Calculated properties

α-cristobalite SiO2(101) with 4.9 single silanols per nm², surface O atom (bonded to Si, and to Si of the adsorbate; 0.1 Å above the adsorbate-free surface's top heavy atom) beside the adsorbed product of the step O-SiH(NMe2)2* + H → O-Si(NMe2)2* + H2 (earlier: SiH(NMe2)3 binds at O-H and loses NMe2 as HNMe2), coverage 0.61 per nm² / HSE06 ΔSCF on r2SCAN+rVV10 geometries (remark: its lab check passed, but had no case like this; the product may have lower forms) / E_B(O 1s) (adsorbate-free surface E_vac = 0, calibrated to one experimental line): 537.62 eV / O 1s core-level shift with respect to the substrate line: -0.33 eV